{"compound": "amorphous InGaZnO4 quenched at 3 K/ps", "system": "Zn atom (bonded to 4 O at 1.95 to 2.06 Å), defect-free, melt-quenched sample 7", "method": "LAK on r²SCAN geometries", "remark": "such values missed their lab check; a learned potential made the glass", "quadrupole coupling C_Q of ⁶⁷Zn [MHz]": 29.0}
{"compound": "amorphous phase of In-Ga-Zn-O with 1:4:1 cation stoichiometry", "system": "Zn atom (with a share of the trapped electrons; neighbours O at 1.99, 2.05, 2.15 and 2.20 Å; nearest metal Ga at 2.40 Å; 3.17 Å from the defect) at an O vacancy holding one H (charge -1; as H on metal; the missing O was bonded to 3 Ga; nearest metals Ga at 1.8 Å, Ga at 2.2 Å, Ga at 2.4 Å, Ga at 2.8 Å and Zn at 3.2 Å)", "method": "DFT-r2SCAN", "remark": "such values missed their lab check; a learned potential made the glass; it may ionize in a larger cell; metals trap two of the electrons, and in HSE06 such forms are almost never as stable as charge +1", "quadrupole coupling C_Q of ⁶⁷Zn [MHz]": 12.1, "field-gradient asymmetry η": 0.34}